First-principles data

Task: estimate the r2SCAN+rVV10 result for orthorhombic Ca₃Al₂Si₂ (space group Immm, no. 71).
Answer: density of states within about 0.2 eV of the Fermi level 0.253 states/eV per atom

Task: estimate the DFT-PBEsol result for cubic MoAl(001) surface (space group Fd3̄m, no. 227) (t_film = 9.3 Å) (remark: doubtful).
Answer: density of states within about 0.2 eV of the Fermi level 0.506 states/eV per atom

Q: What does vdW-DF3-opt1 give for trigonal Sc₂O(112̄0) surface (space group P3̄m1, no. 164) (t_film = 6.4 Å)?
A: The density of states within about 0.2 eV of the Fermi level is 1.131 states/eV per atom.

Task: estimate the HISS result for tetragonal Ti₄FeZn(110) surface (space group P4/mmm, no. 123) (t_film = 10.4 Å).
Answer: density of states within about 0.2 eV of the Fermi level 0.522 states/eV per atom

Q: What does DFT-PBEsol give for the (101) surface of Co2Pt3Cu (space group P4/mmm) (5.2 Å film)?
A: The density of states within about 0.2 eV of the Fermi level is 1.159 states/eV per atom, the spin polarisation near the Fermi level is -46.20 % and the largest spin moment on one atom is 2.043 μB.

Q: What does MS-PBEl give for monoclinic SrAu₂Sn₂(010) surface (space group P2₁/m, no. 11) (t_film = 9.2 Å)?
A: The density of states within about 0.2 eV of the Fermi level is 0.489 states/eV per atom.

Task: estimate the HISS result for the (001) surface of B19 MoRh (space group Pmma) (4.8 Å film).
Answer: density of states within about 0.2 eV of the Fermi level 1.030 states/eV per atom

Q: What does DFT-PBEsol give for rhombohedral In₂AuCoSb₂ (space group R3̄m, no. 166)?
A: The density of states within about 0.2 eV of the Fermi level is 0.474 states/eV per atom, the shear modulus (Hill average) is 28.91 GPa, the Young's modulus (Hill average) is 78.30 GPa, the elastic constant C11 is 128.9 GPa, the elastic constant C12 is 69.39 GPa and the elastic constant C13 is 69.55 GPa.

Q: What does hybrid DFT (HSE06) give for the (101) surface of AgCu9 (space group P4/m) (12.2 Å film) (remark: doubtful)?
A: The density of states within about 0.2 eV of the Fermi level is 0.224 states/eV per atom.

Task: estimate the DFT-PBEsol result for the (10-11) surface of YFe6Si6 (space group P6/mmm) (11.1 Å film).
Answer: density of states within about 0.2 eV of the Fermi level 0.798 states/eV per atom, spin polarisation near the Fermi level -43.48 % and largest spin moment on one atom 1.681 μB

Q: What does DFT (LDA) give for orthorhombic nickel arsenide sulfide(010) surface (space group Pca2₁, no. 29) (t_film = 11.2 Å)?
A: The density of states within about 0.2 eV of the Fermi level is 0.598 states/eV per atom.

Task: estimate the r2SCAN+rVV10 result for the (100) surface of NbRhNi (space group Amm2) (5.8 Å film).
Answer: density of states within about 0.2 eV of the Fermi level 0.656 states/eV per atom

Q: What does DFT-PBEsol give for trigonal PdNiIn₃ (space group P3̄m1, no. 164)?
A: The density of states within about 0.2 eV of the Fermi level is 0.320 states/eV per atom.

Q: What does DFT-PBEsol give for AlB2-type zirconium boride(101̄1) surface (space group P6/mmm, no. 191) (t_film = 6.5 Å)?
A: The density of states within about 0.2 eV of the Fermi level is 0.327 states/eV per atom.

Task: estimate the hybrid DFT (HSE06) result for tetragonal In₂PAs(110) surface (space group P4/mmm, no. 123) (t_film = 8.3 Å).
Answer: density of states within about 0.2 eV of the Fermi level 0.474 states/eV per atom

Q: What does hybrid DFT (HSE06) give for the (11-20) surface of MgYAu2Zn2 (space group P-3m1) (4.4 Å film)?
A: The density of states within about 0.2 eV of the Fermi level is 0.563 states/eV per atom.